Simulation summary

With r2SCAN, we obtain for a (11$\bar{1}$) slab of Cu$_3$O$_4$ (space group P$\bar{1}$) a work function of 6.1 eV.

Calculations on a (001) slab of Ir$_2$CsSi$_2$ (space group I4/mmm) with r²SCAN+rVV10 yield a work function of 1.1 eV.

Calculations on a (0001) slab of Ir$_3$Ni (space group P6$_3$/mmc) with r2SCAN yield a work function of 5.4 eV.

Calculations on a (061) slab of CrB-type AlHf with r2SCAN yield a work function of 4.4 eV.

With PBEsol, we obtain for a (311) slab of NiWTi$_2$ (space group Fm$\bar{3}$m) (spin polarization neglected) a work function of 3.7 eV.

With r2SCAN, we obtain for a (211) slab of Al$_7$ZnCo$_8$ (space group Pm$\bar{3}$m) a work function of 4.5 eV.

With r2SCAN, we obtain for the (001) surface of Ru2PtGa4 (space group I4/mmm) a work function of 3.5 eV.

Calculations on a (001) slab of RuNiSbTe$_3$ (space group P2$_1$) with r2SCAN yield a work function of 4.9 eV.

Calculations on a (11$\bar{2}$0) slab of RuHf$_2$ (space group P$\bar{3}$m1) with PBEsol yield a work function of 4.2 eV.

With r2SCAN, we obtain for a (0001) slab of anti-CdI2-type Ti$_2$O a work function of 4.5 eV.

Calculations on the (0001) surface of RuZn (space group R-3m) with r2SCAN yield a work function of 4.5 eV.

Calculations on the (11-26) surface of Ba3Cu4P2 (space group P-3m1) with r²SCAN+rVV10 yield a work function of 2.6 eV.

With r2SCAN, we obtain for a (031) slab of Al$_9$Cu$_2$Y$_3$ (space group Immm) a work function of 3.7 eV.

With LDA, we obtain for a (121) slab of PtNi$_2$Si$_6$ (space group Immm) (spin polarization neglected) a work function of 5.1 eV.

Calculations on a (100) slab of InPt$_4$Ge$_3$ (space group Cmc2$_1$) with r2SCAN yield a work function of 4.7 eV.

With r2SCAN, we obtain for a (013) slab of Sc$_4$CaO$_6$ (space group Cmcm) a work function of 3.4 eV.